[r²SCAN] monoclinic La3RuC4 in C2/m: volume = 17.8 Å³/atom